ZnCdNi4O8 (space group F-43m); PBEsol+U (remark: doubtful: it includes the strain energy of another functional's geometry); energy of mixing from ZnNi2O4 and CdNi2O4 in the Fd-3m structure 20.30 meV/atom